First-principles data

compound & symmetry & method & optical dielectric constant \\
\hline
BaAu2SiSe4 & C2221, no. 20 & DFT-r2SCAN & 7.03 \\
γ-Fe2WO6 & - & HSE06, on the structure from r²SCAN+U & 6.13 \\